* MoP [P$\bar{6}$m2, hexagonal], vacancy-assisted Na migration, on Mo's site, paired with a vacancy of Mo: optB86b-vdW on r²SCAN geometries (remark: not checked against measurements; a structure wasn't relaxed in its final electronic state) impurity–vacancy binding energy (positive if attractive) 0.20 eV
* Mo$_2$C [Pbcn, orthorhombic], vacancy-assisted Sb migration, on Mo's site, paired with a vacancy of Mo, axes a < c < b: r2SCAN (remark: not checked against measurements; the host rearranges differently round the pair and the lone vacancy) impurity–vacancy binding energy (positive if attractive) 2.18 eV
* IrAl [Pm-3m], Mn migration by the vacancy mechanism, on Al's site, paired with a vacancy of Al: optB86b-vdW on r²SCAN geometries (remark: not checked against measurements) impurity–vacancy binding energy (positive if attractive) -0.14 eV
* AuAl$_2$ [Fm$\bar{3}$m, cubic], vacancy-assisted Li migration, on Al's site, paired with a vacancy of Al: PBEsol on r²SCAN geometries (remark: not checked against measurements) impurity–vacancy binding energy (positive if attractive) 0.13 eV
* Ta$_2$AlC [P6$_3$/mmc, hexagonal], vacancy-assisted In migration, on Al's site, paired with a vacancy of Al: RPBE on r²SCAN geometries (remark: not checked against measurements) impurity–vacancy binding energy (positive if attractive) 0.12 eV
* W2C [P-31m], Bi migration by the vacancy mechanism, on W's site, paired with a vacancy of W: optB86b-vdW on r²SCAN geometries (remark: not checked against measurements; the host rearranges differently round the pair and the lone vacancy) impurity–vacancy binding energy (positive if attractive) 2.33 eV
* Ni2Si [Pnma], Zn migration by the vacancy mechanism, on Ni's site, paired with a vacancy of Ni, axes b < a < c: r2SCAN (remark: not checked against measurements) impurity–vacancy binding energy (positive if attractive) 0.16 eV
* HfB$_2$ [P6/mmm, hexagonal], vacancy-assisted W migration, on Hf's site, paired with a vacancy of Hf: RPBE on r²SCAN geometries (remark: not checked against measurements; may not be converged with the cell's size) impurity–vacancy binding energy (positive if attractive) 0.63 eV